Simulation summary

orthorhombic HfZr₃N₂(0 1 0) surface (Amm2, no. 38) (11.4 Å film) was studied in LDA (remark: doubtful: it includes the strain energy of another functional's geometry), where its surface energy per unit area equals 2.5 J/m^2. The (010) surface of Ga5Ge (Cmmm) (17.9 Å film) was studied in LDA (remark: doubtful: it includes the strain energy of another functional's geometry), where its surface energy per unit area equals 0.8 J/m^2. Within MACE-MPA-0 (machine-learned potential), the (100) surface of CaMgP (I4/mmm) (4.1 Å film) is found to have a surface energy per unit area of 0.7 J/m^2. orthorhombic Ir₃Zn(1 0 0) surface (Imm2, no. 44) (8.2 Å film) was studied in PET-OMat-S (machine-learned potential), where its surface energy per unit area equals 2.4 J/m^2. monoclinic K₂HgTe₂(0 1 0) surface (C2/m, no. 12) (14.1 Å film) was studied in PBEsol+D3(BJ) (remark: doubtful: it includes the strain energy of another functional's geometry), where its surface energy per unit area equals 0.2 J/m^2. Within vdW-DF3-opt1, cubic K₂Pt(1 1 1) surface (Fm3̄m, no. 225) (8.6 Å film) (remark: doubtful: it includes the strain energy of another functional's geometry) is found to have a surface energy per unit area of 0.2 J/m^2. rhombohedral YScCSe(112̄0) surface (R3m, no. 160) (5.4 Å film) was studied in LDA (remark: doubtful: it includes the strain energy of another functional's geometry), where its surface energy per unit area equals 1.7 J/m^2. Within PBEsol, tetragonal Y₅PdCu₄(1 1 0) surface (P4/mmm, no. 123) (9.7 Å film) is found to have a surface energy per unit area of 1.2 J/m^2. Within MACE-MPA-0 (machine-learned potential), monoclinic FeAsSe(0 1 0) surface (P2₁/c, no. 14) (8.7 Å film) is found to have a surface energy per unit area of 0.9 J/m^2. Within r2SCAN, orthorhombic HgZn₂Te₃(0 1 0) surface (Imm2, no. 44) (13.2 Å film) is found to have a surface energy per unit area of 0.3 J/m^2. Within r2SCAN+rVV10, the (110) surface of ScIrCoIn (F-43m) (6.7 Å film) is found to have a surface energy per unit area of 2.0 J/m^2. Within MS0, trigonal Mg₃Y₂Au₄(101̄0) surface (P3̄m1, no. 164) (16.4 Å film) (remark: doubtful: it includes the strain energy of another functional's geometry) is found to have a surface energy per unit area of 1.1 J/m^2.